Compound & Space group & Theory & Remark & Result & expt. \\
\hline
magnesium cadmium tin phosphide MgCdSn₂P₄ & I4̄ & r2SCAN+rVV10 & - & calculated least direct gap 1.35 eV & - \\
Sr₄Al₂Sb₂Te₃ & P6₃/mmc & HSE06 hybrid DFT & - & calculated least direct gap 1.33 eV; calculated band gap with spin-orbit coupling 1.02 eV & - \\
barium aluminum hafnium oxide BaAl₂HfO₆ & C2/c & HSE06 hybrid DFT & - & calculated least direct gap 6.59 eV & - \\
SrTi(BO₃)₂ & R3̄ & HSE06 hybrid DFT & - & calculated least direct gap 4.98 eV & - \\
barium disilicate (BaSi₂O₅) & Pnma & HSE06 hybrid DFT & - & calculated least direct gap 6.77 eV; calculated band gap with spin-orbit coupling 6.60 eV & - \\
AsTe₂ & C2 & HSE06 hybrid DFT & - & calculated least direct gap 0.68 eV & - \\
hexagonal tungsten disilicide & P6₂22 & HSE06 hybrid DFT & - & calculated least direct gap 1.15 eV; density 10.00 g/cm³; energy above competing phases 72 meV/atom & density = 10.12 g/cm³ (CrSi2 type (C40), X-ray density) \\
magnesium hafnium oxide Mg₂Hf₃O₈ & P6₃mc & HSE06 hybrid DFT & - & calculated least direct gap 6.22 eV; density 7.32 g/cm³; energy above competing phases 117 meV/atom & - \\
Ag₂MgSiO₄ & Pc & HSE06 hybrid DFT & - & calculated least direct gap 2.64 eV & - \\
Tb₂NBr₃ & C2/m & HSE06 hybrid DFT & 4f levels left out & calculated least direct gap 3.20 eV & - \\
ZnGe3O7 & P-1 & r2SCAN meta-GGA & - & calculated least direct gap 2.50 eV & - \\
half-Heusler ZrIrAs & F4̄3m & r2SCAN meta-GGA & - & calculated least direct gap 0.67 eV & - \\